Simulation summary

initially bare α-MoO3(010), after replacing 3.1 O per nm² by S, cell area 1.29 nm² | HSE06//r2SCAN+rVV10 (remark: the slab may be too thin) | shift of the vacuum level from the unmodified surface, relative to the potential deep in the slab -0.70 eV